First-principles data

## Mo native oxide, modeled as a-MoO3 with 4.1 OH/nm², reaction Ru(cymene)(chd) → Ru(cymene)* + chd (Ru(cymene)(chd) = (1,3-cyclohexadiene)(p-cymene)ruthenium), supercell area of 1.46 nm²
rev-vdW-DF2//r2SCAN+rVV10 results
remark: not checked against measurements; one patch of a glass that a learned potential made
reaction energy from the separated reactants to the separated products: -0.38 eV

## O-precovered W(110) (θ = 0.5 ML, threefold hollows, 2×1 structure), reaction Hf(NMe2)4 → Hf(NMe2)3* + NMe2* (Hf(NMe2)4 = tetrakis(dimethylamido)hafnium) at a full inhibitor layer of aniline (bound by aniline → C6H6N* + ½ H2; 3.5 per nm²), supercell area of 1.70 nm²
rev-vdW-DF2//r2SCAN+rVV10 results
remark: not checked against measurements; the inhibitors move aside, over an unknown barrier
reaction energy from the separated reactants to the adsorbed products: 0.81 eV